Calculated properties

the reaction HCO* → CO* + H* on Mo(111) was studied in rev-vdW-DF2 (remark: this method missed its lab check), where its activation energy (Ea) relative to the adsorbed reactant state equals 0.10 eV. CO₂(ads) → CO(ads) + O(ads) on Ru(0001) with a preadsorbed CO density of 5.9 nm⁻² (1.02 nm² of surface per periodic cell) was studied in r²SCAN+rVV10//rev-vdW-DF2 (remark: the same calculation in rev-vdW-DF2 missed its lab check on clean surfaces' barriers), where its activation energy (Ea) relative to the adsorbed reactant state equals 0.42 eV, its reverse activation energy relative to the separately adsorbed products equals 1.65 eV and its change in apparent activation energy relative to the clean surface, both measured from the gas phase equals 0.15 eV. the reaction RhO(acac)* → RhO* + acac* on Rh(111) (acac: acetylacetonate) was studied in r²SCAN+rVV10//rev-vdW-DF2 (remark: the same calculation in rev-vdW-DF2 missed its lab check; DFT didn't follow the whole path; the slab's lower magnetic state isn't used), where its activation energy (Ea) relative to the adsorbed reactant state equals 1.30 eV.